Computed values

We ran HSE06 on N at the O position (N_O) in B4 ZnO (charge 0, spin 1/2, about Cs symmetry, nucleus: N with 4 Zn at 1.96 to 2.01 Å, part of the defect and with the most spin) (remark: its structure isn't quite that of the measured centre) and found that its PAW-sphere p spin population of the atom is 0.457 electrons.
When the first intermediate (INT1) in the aqueous reaction of H2SO4 with Si(NH2)3-N(SiH3)2 (silicon nitride cluster model, Si-N scission) (3 further explicit waters, etchant at 1 mol/L, its parts already together, associative path; at this point: adduct) is calculated with ωB97M-V/SMD//B3LYP-D4, the Si-N Wiberg bond order (bond to the leaving group) is 0.75, the IAO atomic charge at the Si centre is 1.73 e, the IAO partial charge of the leaving nitrogen atom is -1.33 e and the bond order (Wiberg) of the new Si–O linkage is 0.46.
We ran r2SCAN on HSE06 geometries on a H interstitial defect (H_i) in wurtzite GaN in P6_3mc, #186 (charge 0, spin 1/2, about C3v symmetry, nucleus: N with 4 Ga at 1.94 to 1.98 Å and 1 H at 2.14 Å, 2.14 Å from the atom with the most spin, mean of 3 alike) (remark: this charge is never the stable one; in a test radical the isotropic part was over 25% off the all-electron value) and found that its isotropic part of the nitrogen-14 hyperfine tensor is 19.7 MHz and its ¹⁴N dipolar HFCC A_dip (A∥ = A_iso + 2A_dip) is 3.37 MHz.
When atomic O adsorbed on hydroxylated monoclinic HfO2(-111), with 2.3 terminal OH and 2.3 bridging OH per nm² (0.76 adsorbates per nm²) is calculated with ωB97M-V//r2SCAN+rVV10 (remark: not checked against measurements), the energy of adsorption, negative when adsorption is favorable is -2.41 eV and the adsorption energy relative to ½ O2 is 0.27 eV.
We ran r2SCAN+rVV10 on perovskite (SrTiO3)_4 containing 1 substitutional Ba at Sr positions ((001) film at +1% biaxial strain, space group Pmm2) (remark: not checked against measurements; for one orientation of the dopants) and found that its O contribution to the valence band maximum is 0.99, its Ti contribution to the conduction band minimum is 0.93 and its O contribution to the conduction band minimum is 0.05.
When rutile TiO2 with 1 Ti replaced by Zr in a supercell of 8 formula units ((001) film at +2% biaxial strain, space group C2, the ideal rutile cell's axes a ≤ b, single domain at 0 K and fixed strain) is calculated with LDA (remark: the same calculation in r2SCAN+rVV10 missed its lab check; a very soft mode makes the permittivity uncertain normal to the film; functionals disagree on how polar it is; the cell is polar, so this may be a frozen ferroelectric's response; undoped rutile TiO2 comes out much too soft), the minimum principal static relative permittivity is 188, the second-largest eigenvalue of the total (electronic + ionic) dielectric tensor is 218 and the largest principal static dielectric constant is 520.
When the gas-phase abstraction reaction of Zn(C2H5)2 with OH to give Zn(C2H4)(C2H5) and H2O is calculated with ωB97M-V//ωB97X-D3(BJ), the H(products) − H(reactants) at 298 K is -100.8 kJ/mol, the ΔG of reaction at 100 °C and 1 bar is -103.8 kJ/mol, the ΔG of reaction at 200 °C and 1 bar is -104.8 kJ/mol, the ΔG of reaction at 300 °C and 1 bar is -105.9 kJ/mol and the ΔG of reaction at 400 °C and 1 bar is -107.0 kJ/mol.
When gaseous WO2(OMe) (name: methoxodioxotungsten) is calculated with binary-encounter-Bethe (BEB) theory on Hartree-Fock orbitals with an ωB97M-V threshold (remark: not checked against measurements; Hartree-Fock's electronic state may differ from DFT's), the Maxwellian electron-impact ionization rate coefficient at Te = 2 eV is 1.3e-16 m³/s, the Maxwellian electron-impact ionization rate coefficient at Te = 3 eV is 1.2e-15 m³/s, the Maxwellian electron-impact ionization rate coefficient at Te = 5 eV is 9.6e-15 m³/s and the Maxwellian electron-impact ionization rate coefficient at Te = 10 eV is 5.8e-14 m³/s.
When 1T-HfSe2 monolayer, free-standing, with adjacent upper-face and lower-face Se vacancies at minimum separation and one V atom is calculated with HSE06+rVV10 on r2SCAN+rVV10 geometries (remark: the same calculation in r2SCAN+rVV10 missed its lab check; the top is a crossing of two electronic states; the empty opening is metastable), the transition-state energy for penetration relative to the free atom is -2.29 eV and the transition-state energy for passing through the sheet, relative to an adatom on the pristine sheet is 0.41 eV.
We ran HSE06 on V_Si near the interface of a pseudomorphic Si0.75Ge0.25 epilayer on Si(001) (2.0 Å into Si from interface 1, 4-fold Si-coordinated site) (remark: one site in one model; a nearby site is lower; a lower state of another sort isn't counted; this method missed its lab check) and found that its U_eff (q = +1) is 0.12 eV, its U_eff (q = 0) is 0.57 eV and its U_eff (q = -1) is 0.16 eV.
When w-AlN:In with In at 41.7% of cation sites (cell and ions relaxed to zero stress, one Al28In20N48 SQS cell, single ferroelectric domain) is calculated with PBEsol (remark: not checked against measurements), the stiffness matrix element C11 is 291 GPa, the stiffness matrix element C12 is 121 GPa, the stiffness matrix element C13 is 100 GPa, the stiffness matrix element C33 is 303 GPa and the stiffness matrix element C44 is 76 GPa.
We ran PBEsol on P at the Al position (P_Al) in B2 RuAl (remark: not checked against measurements) and found that its V_rel is -3.1 Å^3, its dE_f/dε for biaxial strain in the (001) plane, tension positive is 45 meV/% and its ∂E_form/∂ε for [100] uniaxial loading with free lateral relaxation, tensile strain positive is 15 meV/%.
When the band of the symmetric Mo-Cl stretch of Cl bonded to Mo (one mode per cell) at the reacting site before the step O-MoCl4* + H2O + H2O → O-MoCl3(OH)* + HCl + H2O (earlier: MoCl5 binds at O-H and loses Cl as HCl) on low-cristobalite SiO2(101) (single-silanol coverage: 4.9 nm⁻²) (1.6 nm² surface cell) is calculated with PBEsol (remark: not checked against measurements), the infrared intensity per cell for polarization perpendicular to the surface is 25 km/mol.
We ran rev-vdW-DF2 on SiBr3N(CH3)2(ads) on Mo5Si3(110) with Si termination (remark: this method missed its lab check on binding energies) and found that its free energy of adsorption with harmonic vibrational contributions at 200 °C and 10 Pa is 0.76 eV, its free energy of adsorption with harmonic vibrational contributions at 300 °C and 10 Pa is 1.04 eV and its free energy of adsorption with harmonic vibrational contributions at 400 °C and 10 Pa is 1.32 eV.
We ran r2SCAN on a Ga atom (neighbours O at 1.82, 1.85 and 1.90 Å; nearest metal Ga at 3.11 Å; 1.86 Å from the defect) with the most spin in its sphere at an O vacancy (charge +1; the missing O was bonded to 1 Ga and 3 Zn; nearest metals Ga at 1.9 Å, Zn at 2.1 Å, Zn at 2.8 Å, Zn at 3.1 Å and Ga at 3.3 Å) in amorphous InGaZnO4 (cooled at 3 K/ps) (remark: not checked against measurements; a learned potential made the glass; it may ionize in a larger cell; this method's Ga and In couplings were 30 to 70% too small in two measured radicals; the isotropic part lacks core polarization; this form is never the stable one in HSE06) and found that its isotropic hyperfine coupling a_iso of gallium-69 is 2176 MHz, its smallest-magnitude principal value of the ⁶⁹Ga hyperfine tensor is 2104 MHz, its ⁶⁹Ga hyperfine principal value (intermediate in magnitude) is 2105 MHz and its largest-magnitude principal component of the gallium-69 hyperfine interaction is 2319 MHz.
When the reaction Hf(OtBu)4 → C16H35HfO4* + H* (by C-H scission; Hf(OtBu)4 = tetrakis(tert-butoxo)hafnium) at a full inhibitor layer of bis(dimethylamino)dimethylsilane (bound by SiMe2(NMe2)2 → SiC4H12N* + C2H6N*; 1.3 per nm²), less one molecule per cell, on pristine W(110) (surface cell area 1.48 nm²) is calculated with r2SCAN+rVV10, the qB(reacting W, TS) from Bader charge analysis is 0.25 e, the qB(reacting C, TS) from Bader charge analysis is -0.26 e and the qB(reacting H, TS) from Bader charge analysis is -0.13 e.
We ran r2SCAN on an In atom (neighbours O at 1.98, 2.10, 2.10, 2.28 and 2.56 Å; nearest metal Ga at 3.08 Å; 2.72 Å from the defect) at an O vacancy holding one H (charge 0; as H on metal; the missing O was bonded to 3 In and 1 Ga; nearest metals In at 2.2 Å, Ga at 2.5 Å, In at 2.7 Å, In at 2.9 Å and Zn at 3.4 Å) in In-Ga-Zn oxide (amorphous, 5:1:6 metal atomic ratio) (remark: not checked against measurements; a learned potential made the glass; it may ionize in a larger cell; this method's Ga and In couplings were 30 to 70% too small in two measured radicals; the isotropic part lacks core polarization; this form is never the stable one in HSE06) and found that its ¹¹⁵In isotropic hyperfine coupling constant is 91.9 MHz, its ¹¹⁵In hyperfine coupling tensor principal component (smallest in magnitude) is 90.3 MHz, its ¹¹⁵In A-tensor principal value (middle by absolute value) is 91.0 MHz and its largest-magnitude principal value of the ¹¹⁵In hyperfine tensor is 94.5 MHz.
When fcc Rh(111) with one adsorbed O atom per cell (100 Å² surface cell) is calculated with LAK + Boltzmann transport (remark: the same calculation in r2SCAN missed its lab check), the diffusivity of surface scattering, 1 - p (0 if perfectly specular) is 0.803, the resistivity increase due to surface scattering times film thickness, per surface, for thick films is 4.15 μΩ cm nm, the diffuse scattering cross-section per defect, σ_diff is 14.8 Å² and the Δ(ρt)/nd with nd in nm⁻² (clean surface as reference) is 0.77 μΩ cm nm.
When Si substituting for Co at the coincidence interface of Si-terminated CoSi2(111) with β-Si3N4(0001) (interface supercell with 4:1 surface cells, twist 0°, Si3N4 strain components -1.2% and -1.2%, 1 antisite atom per 0.49 nm²) is calculated with r2SCAN (remark: not checked against measurements; an idealized interface, with no sites tried inside the Si3N4), the min E_seg vs. substitutional solute in bulk CoSi2 (E_seg < 0: segregation favored) is -0.92 eV.
We ran rev-vdW-DF2//r2SCAN+rVV10 on the reaction HCl(g) → HCl(surface, split or whole) on otherwise clean (10-10) surface of β-Si3N4 at an adsorbed HCl coverage of 3.0 nm⁻² (1.32 nm² supercell) (remark: not checked against measurements; a rebuilt layer, which a real surface needn't reach) and found that its mean reaction energy between zero coverage and this coverage is -4.01 eV and its mean reaction energy between 2.3 nm⁻² and this coverage is -3.65 eV.
When a T-phase (P42/nmc) ZrO2 (110) film with 6 layers of metal ions and vacuum on both sides (indices based on a 3.6 × 3.6 × 5.2 Å unit cell, 2×1 supercell, no adsorbates, symmetry imposed) is calculated with r2SCAN on r2SCAN+rVV10 geometries (remark: not checked against measurements), the energy of the parent bulk crystal relative to the bulk monoclinic (P21/c) phase is 79.8 meV per cation.
We ran r2SCAN with spin–orbit coupling on Nb7B6C3 in Cmmm, #65 (relaxed using the r2SCAN functional, a the shortest axis and b the longest) and found that its ballistic conductance per unit area across the (111) plane is 0.336 ×10¹⁵ S/m².
We ran r2SCAN on w-Al0.67Sc0.33N:La with La at 8.33% of cation sites (cell and ions relaxed to zero stress, one Al28Sc16La4N48 SQS cell, single ferroelectric domain) (remark: not checked against measurements) and found that its stiffness matrix element C11 is 254 GPa, its stiffness matrix element C12 is 135 GPa, its stiffness matrix element C13 is 118 GPa, its stiffness matrix element C33 is 213 GPa and its stiffness matrix element C44 is 81 GPa.
When a Zn atom (bonded to 4 O; 2.99 Å from the defect) at interstitial H (charge -1; as H on metal; nearest metals Zn at 1.7 Å, Zn at 1.7 Å, Ga at 2.5 Å, Zn at 3.0 Å and Ga at 3.2 Å) in In-Ga-Zn oxide (amorphous, 1:1:2 metal atomic ratio) is calculated with HSE06 on r2SCAN geometries (remark: such values missed their lab check; a learned potential made the glass; usually not the lowest form at this charge), the ⁶⁷Zn C_Q is 24.3 MHz.
We ran r2SCAN+rVV10 on (Y, Li) co-doped anatase TiO2 (1 Y_Ti + 1 Li_i in 8 f.u.) (most stable configuration found, fully relaxed cell, P1 symmetry) (remark: not checked against measurements; functionals give different space groups) and found that its avg. bond distance for Y is 2.219 angstrom, its shortest bond distance involving yttrium is 2.148 angstrom, its Y-site ECoN is 5.8, its maximum displacement of yttrium atoms from their ideal sites is 0.00 angstrom, its avg. bond distance for Ti is 1.941 angstrom and its shortest bond distance involving titanium is 1.766 angstrom.
When the reaction Mo((CH3)3CN)2(N(CH3)2)2(g) + 6 H2O2(g) → Mo(s) + 12 CO(g) + 21 H2(g) + 2 N2(g) is calculated with RPBE//rev-vdW-DF2 (remark: this method missed its lab check, putting depositions too far uphill), the reaction energy without zero-point or thermal corrections is 1.90 eV, the Gibbs reaction energy at 200 °C, all gases at 1 bar each is -20.87 eV, the Gibbs reaction energy at 300 °C, all gases at 1 bar each is -24.58 eV and the Gibbs reaction energy at 400 °C, all gases at 1 bar each is -28.32 eV.
We ran r2SCAN+rVV10 on an O atom (bonded to C and Si; one of 4 alike) of gaseous tetraethoxysilane (Si(OEt)4) (single molecule in vacuum) and found that its bond length d(O-C) is 1.43 angstrom and its bond length d(O-Si) is 1.63 angstrom.
When gaseous TiI2 (name: titanium diiodide) is calculated with B2GP-PLYP-D3(BJ)//ωB97X-D3(BJ) (remark: the singlet is spin-contaminated, so the true gap is probably about twice this), the triplet-to-singlet electronic energy change is 0.45 eV.
When the reaction BH(PH3)⁺(g) → BH(g) + PH3⁺(g) is calculated with ωB97M-V//ωB97X-D3(BJ) (remark: not checked against measurements), the 0 K dissociation energy is 3.57 eV.
When an O atom (in C4H10AlO; bonded to C and Al) of the adsorbed product of the step Si-H* + AlMe2(OiPr) → Si-AlMe(OiPr)* + CH4 on Si(100)-(2×1):H with H–Si–Si–H dimers (adsorbate coverage of 0.85 per nm²) is calculated with r2SCAN on r2SCAN+rVV10 geometries (remark: the product may have lower forms), the net Bader charge of the oxygen atom in the ground state is -1.38 e, the O Bader charge (core-hole state, incl. hole charge) is -0.78 e and the gain in QTAIM electron population of the adsorbate due to the core hole (exaggerates the charge transfer) is 0.25.
When Ti-doped m-Hf0.5Zr0.5O2 (P21/c), 6.25 cat% Ti (on a (111) polar-phase template at +1% epitaxial strain, in its own energetically favored orientation, one Hf15Zr15Ti2O64 quasirandom configuration) is calculated with r2SCAN (remark: not checked against measurements), the εr^S (static, mean) is 21.6, the strain-clamped static relative permittivity normal to the film, long axis at about 55° and twofold axis at about 55° to the normal, which lies in the obtuse angle is 23.2, the mean optical dielectric constant is 5.00, the smallest eigenvalue of the static εr tensor at zero strain change is 17.7, the intermediate principal static dielectric constant (strain-clamped) is 23.1 and the largest principal static dielectric constant at fixed strain is 24.0.
When Rh2Al9 in P2_1/c, #14 (relaxed using the r2SCAN functional, a the shortest axis and c the longest) is calculated with r2SCAN + Boltzmann transport with a constant mean free path (remark: this method missed its lab check), the apparent carrier concentration from the magnitude of the mean Hall coefficient at 295 K is 1.35 ×10²² cm⁻³ and the Hall mobility per nm of mean free path at 295 K is 1.81 cm²/(V s).